Crystal, Symmetry, System, Theory, Result
FePd₃, Pm3̄m, same cell size and shape as Co₃Fe, SevenNet-0 (machine-learned potential), shear modulus (Hill average) 150.8 GPa; Young's modulus (Hill average) 391.8 GPa; elastic constant C11 486.1 GPa; elastic constant C12 244.7 GPa; elastic constant C44 175.0 GPa; Poisson's ratio (Hill average) 0.299
Sn₂GeSi₇, Imm2, -, GFN1-xTB (tight binding), shear modulus (Hill average) 33.97 GPa; Young's modulus (Hill average) 88.96 GPa; Poisson's ratio (Hill average) 0.309; Vickers hardness (empirical estimate) 5.129 GPa; longitudinal speed of sound in a polycrystal 5.921 km/s; transverse speed of sound in a polycrystal 3.110 km/s
WRe3S4Te4, R3m, -, PET-MAD-S 1.6 (machine-learned potential), shear modulus (Hill average) 35.18 GPa; Young's modulus (Hill average) 91.09 GPa; elastic constant C11 130.3 GPa; elastic constant C12 53.95 GPa; elastic constant C13 43.75 GPa; elastic constant C33 122.6 GPa
AuPtTi₂, P4/mmm, -, PET-OMat-S (machine-learned potential), shear modulus (Hill average) 64.01 GPa; Young's modulus (Hill average) 168.7 GPa; elastic constant C11 216.7 GPa; elastic constant C12 109.0 GPa; elastic constant C13 123.7 GPa; elastic constant C33 246.8 GPa